Simulation summary

Task: estimate the RPBE on rescaled PBEsol geometries result for atomic bromine adsorbed on the (0001) surface of Ru (space group P63/mmc) (unreconstructed, with the B step (close-packed, with a triangular microfacet), on the vicinal (01-19) surface with terraces 10.5 Å wide on average, between A and B steps in turn, one Br per 8.1 Å of step, with Br in the terrace's middle, in an hcp hollow, bonded to 3 Ru of the terrace) (remark: not checked against measurements).
Answer: relative energy ΔE with respect to the most favorable terrace site 0.08 eV

Q: What does RPBE on rescaled PBEsol geometries give for adsorbed atomic P on the (111) surface of Cu (space group Fm-3m) (unreconstructed, with the B step (close-packed, with a triangular microfacet), on the vicinal (332) surface with terraces 11.7 Å wide, one P per 7.6 Å of step, with P in the terrace's middle, bonded to 4 Cu of the terrace) (remark: not checked against measurements)?
A: The relative energy ΔE with respect to the most favorable terrace site is 0.07 eV.